r2SCAN predicts that the magnesium tin phosphide MgSnP2 (Pbam) has a V/N of 25.4 Å³/atom.
Experimentally, TiF2 (phase not stated) has a density of 3.79 g/cm³ (powder, 298 K). r2SCAN gives TiF2 (P42/mnm) a ρ of 3.63 g/cm^3, a formation energy with respect to competing phases of 125 meV/atom and a cohesive energy Ec of 5.29 eV atom⁻¹.
r2SCAN gives the hafnium titanium nitride Hf3TiN5 (Cm) a formation energy of -1.87 eV atom⁻¹.
r2SCAN+rVV10 predicts that Y2MnBBi (Cmcm) has a highest magnetic moment on any atom of 1.75 μB, a magnetic polarization J of 0.00 T, a magnitude of the spin polarisation of the Fermi-level density of states of 0.00 % and an energy gain of the FM state over the most stable alternative spin configuration of -29 meV per magnetic atom.
r2SCAN gives BaAgNiMn3F11 (R3c) a V/N of 13.3 Å³/atom.
PBEsol gives intermetallic Ti5MoSn2 (P-4m2) a magnetization M of 0.00 μB/atom.
r2SCAN gives the magnesium scandium sulfide MgSc2S4 (Pbam) a ρ of 2.98 g/cm^3, a formation energy with respect to competing phases of 144 meV/atom and a cohesive energy Ec of 5.00 eV atom⁻¹.
r2SCAN+rVV10 predicts that CoBi3 (P-3m1) (remark: the magnetic order is undecided) has a highest magnetic moment on any atom of 2.14 μB, a magnetic polarization J of 0.19 T, a magnitude of the spin polarisation of the Fermi-level density of states of 23 % and an energy gain of the FM state over the most stable alternative spin configuration of 0.0 meV per magnetic atom.
r2SCAN gives the calcium niobium oxide CaNb4O6 (P4/mmm) a magnetization M of 0.00 μB/atom.
HSE06 predicts that NiBO2 (I-42d) has a highest magnetic moment on any atom of 0.93 μB, a magnetic polarization J of 0.37 T and an energy gain of the FM state over the most stable alternative spin configuration of 2.9 meV per magnetic atom.
r2SCAN gives the indium zirconium nitride InZr3N5 (P-1) a ρ of 6.28 g/cm^3, a formation energy with respect to competing phases of 70 meV/atom and a cohesive energy Ec of 6.18 eV atom⁻¹.
r2SCAN gives Zn3Fe4S9 (P1) a G of 22 GPa and a Young's modulus E of 54 GPa.